When Ti2CO2 in R-3m (temperature: 600, doping: 20) is calculated with scattering in proportion to the density of states in r²SCAN with spin-orbit coupling, the Seebeck coefficient with 10²⁰ electrons per cm³ at 600 K, with scattering in proportion to the density of states is -272 μV/K and the Seebeck coefficient with 10²⁰ holes per cm³ at 600 K, with scattering in proportion to the density of states is 161 μV/K.